DFT results

Nb3Ru3Ge2Si (P31m) by r²SCAN (remark: metallic, and in good metals electrons carry most of the heat) -> bulk/shear modulus ratio 2.15, longitudinal sound velocity 6.29 km/s, S-wave velocity VS 3.37 km/s, Debye-averaged speed of sound 3.76 km/s, ΘD 453 K, minimum lattice contribution to the thermal conductivity 1.2 W/m·K
NaFe(SeO4)2 (C2/m) by r²SCAN+U -> bulk/shear modulus ratio 1.37, longitudinal sound velocity 4.57 km/s, S-wave velocity VS 2.78 km/s, Debye-averaged speed of sound 3.07 km/s, ΘD 385 K, minimum lattice contribution to the thermal conductivity 1.0 W/m·K
Hf2Fe2Si2C (C2/m) by r²SCAN (remark: metallic, and in good metals electrons carry most of the heat) -> bulk/shear modulus ratio 1.42, longitudinal sound velocity 5.79 km/s, S-wave velocity VS 3.49 km/s, Debye-averaged speed of sound 3.86 km/s, ΘD 486 K, minimum lattice contribution to the thermal conductivity 1.3 W/m·K
TaRuTe4 (Pmn21) by r²SCAN+rVV10 (remark: metallic, and in good metals electrons carry most of the heat) -> bulk/shear modulus ratio 2.36, longitudinal sound velocity 2.80 km/s, S-wave velocity VS 1.45 km/s, Debye-averaged speed of sound 1.63 km/s, ΘD 164 K, minimum lattice contribution to the thermal conductivity 0.36 W/m·K